{"formula": "CaTi2O5", "sg": "P-1", "case": "on the lattice of CaGe2O5", "xc": "HSE06 hybrid DFT", "computed lowest direct bandgap [eV]": 4.666, "median photon energy of the optical transitions [eV]": 8.775}
{"formula": "Pb2Sn6Se7S", "sg": "Cm", "case": "+2% biaxial strain in the (010) plane", "xc": "optPBE-vdW", "computed lowest direct bandgap [eV]": 0.650}
{"formula": "Ga4Al4Se7S", "sg": "P3m1", "case": "under 3 GPa pressure", "xc": "r²SCAN+D3(BJ)", "computed lowest direct bandgap [eV]": 1.610}
{"formula": "Cs2Hg2Br2I3Cl", "sg": "Pm", "case": "+0.8% uniaxial strain along [001]", "xc": "evGW0@r²SCAN", "computed lowest direct bandgap [eV]": 4.331}
{"formula": "AgSc2AsSe2", "sg": "I-4m2", "xc": "HSE06 hybrid DFT", "computed lowest direct bandgap [eV]": 2.424, "hole eff. mass (directional harmonic avg.) [m0]": 0.987}
{"formula": "Cu2C2N2SeS", "sg": "P3m1", "xc": "r²SCAN50", "computed lowest direct bandgap [eV]": 5.779, "median photon energy of the optical transitions [eV]": 10.07}
{"formula": "SF6", "sg": "Im-3m", "case": "at 6 GPa", "xc": "GW (G₀W₀@HSE06)", "computed lowest direct bandgap [eV]": 13.40}
{"formula": "MgSc2Se2S2", "sg": "C2", "xc": "HSE06 hybrid DFT", "computed lowest direct bandgap [eV]": 3.256, "hole eff. mass (directional harmonic avg.) [m0]": 2.114}
{"formula": "Ba2LuTaO6", "sg": "P4/mmm", "xc": "HSE06@PBE", "computed lowest direct bandgap [eV]": 2.816}
{"formula": "MgIn2SnN4", "sg": "Pmm2", "xc": "HSE06 hybrid DFT", "computed lowest direct bandgap [eV]": 1.337}
{"formula": "GeH3Cl", "sg": "Cmc21", "case": "at 2 GPa", "xc": "rev-vdW-DF2", "computed lowest direct bandgap [eV]": 4.447}
{"formula": "SrO", "sg": "P63/mmc", "xc": "HSE06 hybrid DFT", "computed lowest direct bandgap [eV]": 3.998, "Hill shear modulus [GPa]": 27.51, "VRH Young's modulus [GPa]": 73.52, "energy relative to the rock-salt phase [meV/atom]": 63.83, "v_t (polycrystal) [km/s]": 2.551, "Debye temperature Θ_D from the average sound velocity [K]": 312.2, "measured": "SrO (Fm-3m): Young's modulus = 142.3 GPa (300 K, Hill average of single-crystal elastic constants), transverse speed of sound = 3.43 km/s (300 K, Hill average of single-crystal elastic constants); SrO (NaCl type, Fm-3m): smallest direct gap = 5.79 eV (single crystal, 2 K, direct gap at X point); SrO (cubic, Fm-3m): shear modulus = 59 GPa (293 K, polycrystal average from single-crystal data); SrO (rock salt, Fm-3m): Debye temperature = 437.8 K (298 K, from elastic constants, Hill average of single-crystal elastic constants, ultrasonic pulse)"}